Computed values

Si–O bond cleavage in SiF<sub>3</sub>-OTi(OH)<sub>3</sub> (titanium silicate cluster model) by OH⁻ in aqueous solution (associative attack at 1 molar etchant, with 3 more water molecules included explicitly) was studied in r²SCAN-D4/SMD//B3LYP-D4 (remark: this method missed its lab check; in ωB97M-V/SMD it lies below a neighboring minimum, so is no barrier from that side; includes the metal's uptake of water; the metal may hold too few waters; forms with a further bridge, which can be much lower, were left out), where its Gibbs free energy of TS3 (H transfer) relative to the separated reactants at 25 °C equals -49.0 kJ mol⁻¹. the breaking of the Si-N bond by F⁻(aq) in silicon nitride modeled as the cluster Si(OH)<sub>3</sub>-NHSiH<sub>3</sub> (associative attack at 1 molar etchant, with 4 more water molecules included explicitly) was studied in LC-ωPBE-D3(BJ)/SMD//B3LYP-D4 (remark: this method missed its lab check; in ωB97M-V/SMD it lies below a neighboring minimum, so is no barrier from that side), where its Gibbs free energy of TS3 (H transfer) relative to the separated reactants at 25 °C equals 50.9 kJ mol⁻¹ and its G<sub>rel</sub> of the 4th TS (Si–N bond-breaking step, 25 °C, separated reactants as reference) equals 36.0 kJ mol⁻¹.